{"compound": "Ni2PdPtFe4", "space_group": "Pmm2, #25", "system": "-1.5% equibiaxial strain in (100)", "method": "PBEsol", "electronic density of states near the Fermi level (within about 0.2 eV) [states/eV per atom]": 0.788, "spin polarization near EF [%]": -47.31, "largest on-site spin moment [μ_B]": 2.809, "ΔE vs. the undeformed cell [meV per atom]": 4.475, "avg. in-plane stress (+ = tension) [GPa]": -3.858}
{"compound": "CuCoAl2", "space_group": "P4/mmm, #123", "system": "+2.4% strain along the [110] axis, no transverse cell relaxation", "method": "PBE", "electronic density of states near the Fermi level (within about 0.2 eV) [states/eV per atom]": 0.517, "Fermi velocity averaged over the Fermi surface [10⁵ m/s]": 4.223}
{"compound": "fluorite-type cobalt disilicide", "space_group": "Fm-3m, #225", "method": "PBE", "electronic density of states near the Fermi level (within about 0.2 eV) [states/eV per atom]": 0.350, "Fermi velocity averaged over the Fermi surface [10⁵ m/s]": 7.363}
{"compound": "In2Cu", "space_group": "I4/mmm, #139", "method": "PBE+SOC", "electronic density of states near the Fermi level (within about 0.2 eV) [states/eV per atom]": 0.425, "Fermi velocity averaged over the Fermi surface [10⁵ m/s]": 11.06}